DFT results

At the HSE06 level, Sr2MgRh4Ge3 (space group P-4m2) shows an electronic density of states near the Fermi level (within about 0.4 eV) of 0.330 states/eV per atom.
According to GAM, Ni4Cu3Al7 (space group Amm2, no. 38) has an electronic density of states near the Fermi level (within about 0.4 eV) of 0.273 states/eV per atom.
According to r²SCAN+D3(BJ)-ATM+SOC, a vanadium dopant on a zirconium site (12-fold site) in Zr5Te4 (space group I4/m, no. 87) (1 in 15) has an electronic density of states near the Fermi level (within about 0.4 eV) of 0.587 states/eV per atom.
At the PBEsol level, Ta8Nb3 (space group C2/m, no. 12) shows an electronic density of states near the Fermi level (within about 0.4 eV) of 1.338 states/eV per atom, a Voigt–Reuss–Hill shear modulus of 62.50 GPa, a Young's modulus (Voigt–Reuss–Hill average) of 169.9 GPa, a Poisson's ratio from the Hill-averaged bulk and shear moduli of 0.359, a polycrystalline longitudinal elastic wave velocity v_l of 4.388 km s⁻¹ and a transverse elastic wave velocity in the polycrystal of 2.056 km s⁻¹.
At the optB88-vdW level, CoNiGe4 (space group Fmmm, no. 69) shows an electronic density of states near the Fermi level (within about 0.4 eV) of 0.398 states/eV per atom.
According to HSE06, Na_Zr (site 1 of 2) in Hf2Zr2NbN5 (space group C2, no. 5) (1 in 6) has an electronic density of states near the Fermi level (within about 0.4 eV) of 0.207 states/eV per atom.
According to PBEsol, AuSn2Sb (space group R-3m) has an electronic density of states near the Fermi level (within about 0.4 eV) of 0.453 states/eV per atom.
According to r2SCAN, a neutral Ni interstitial in Y2Ni2Te (space group P-6m2) (35-atom cell) has an electronic density of states near the Fermi level (within about 0.4 eV) of 0.797 states/eV per atom.